{"compound": "Zr3Ir2RhIn3", "space_group": "P-62m", "method": "r2SCAN", "unit cell dimension a [Å]": 7.680, "c [Å]": 3.315, "density [g/cm^3]": 10.84, "mean NN distance [Å]": 2.777, "average distance between Zr and its 13 nearest neighbours [Å]": 3.070}
{"compound": "ordered SnMoS3.5Te0.5", "space_group": "Cm", "system": "point defect Ta_Mo, 1-in-6 replacement", "method": "r2SCAN", "unit cell dimension a [Å]": 12.94, "unit-cell edge length b [Å]": 7.021, "c [Å]": 7.528, "average nearest-neighbor distance at the 7-coordinate dopant site [Å]": 2.635, "volume change per atom [%]": 1.024}
{"compound": "Sc6IrTe2", "space_group": "P31m", "method": "r2SCAN", "unit cell dimension a [Å]": 7.747, "c [Å]": 3.831}
{"compound": "Fe4PtNi3", "space_group": "Pmma", "method": "PBEsol", "unit cell dimension a [Å]": 8.251, "unit-cell edge length b [Å]": 5.054, "c [Å]": 4.402}
{"compound": "AgCuAsO4", "space_group": "I-4", "method": "r2SCAN", "unit cell dimension a [Å]": 5.667, "c [Å]": 5.892, "density [g/cm^3]": 5.447, "mean NN distance [Å]": 1.832, "average distance between Cu and its 4 nearest neighbours [Å]": 1.948}
{"compound": "ordered Ta0.5Nb0.5Ge2", "space_group": "C2/m", "method": "r2SCAN", "unit cell dimension a [Å]": 9.134, "unit-cell edge length b [Å]": 3.379, "c [Å]": 6.771, "density [g/cm^3]": 9.657, "mean NN distance [Å]": 2.765, "β (conventional cell) [°]": 111.8}
{"compound": "ordered Hf0.75Ti0.25O2", "space_group": "P-43m", "method": "HSE06", "unit cell dimension a [Å]": 5.020}
{"compound": "ordered Mg0.125Cd0.875Te", "space_group": "I-42m", "system": "point defect In_Cd (site 3 of 3), 1-in-14 replacement", "method": "r2SCAN", "unit cell dimension a [Å]": 6.572, "c [Å]": 26.28, "average nearest-neighbor distance at the 4-coordinate dopant site [Å]": 2.965, "volume change per atom [%]": 1.154}
{"compound": "Ga3PAsSb", "space_group": "Cm", "system": "Bi substituting for Sb (site 2 of 2), 12.5% Bi", "method": "r2SCAN", "unit cell dimension a [Å]": 21.17, "unit-cell edge length b [Å]": 4.053, "c [Å]": 6.691, "average nearest-neighbor distance at the 4-coordinate dopant site [Å]": 2.649, "volume change per atom [%]": 0.518}
{"compound": "SrAg2GaSn", "space_group": "I4mm", "system": "point defect Cu_Ag, 1-in-10 replacement", "method": "r2SCAN", "unit cell dimension a [Å]": 4.643, "c [Å]": 10.83, "average nearest-neighbor distance at the 4-coordinate dopant site [Å]": 2.551, "volume change per atom [%]": -1.276}
{"compound": "SnS2", "space_group": "R-3m", "system": "vanadium-on-tin substitution (site 2 of 2), 1-in-12 replacement", "method": "rVV10", "unit cell dimension a [Å]": 3.728, "c [Å]": 52.19, "average nearest-neighbor distance at the 6-coordinate dopant site [Å]": 2.453, "volume change per atom [%]": -1.484}
{"compound": "NbAu2", "space_group": "P6/mmm", "system": "Cd substituting for Nb, 1 in 9", "method": "r2SCAN", "unit cell dimension a [Å]": 4.676, "c [Å]": 2.760, "average nearest-neighbor distance at the 14-coordinate dopant site [Å]": 3.024, "volume change per atom [%]": 1.222}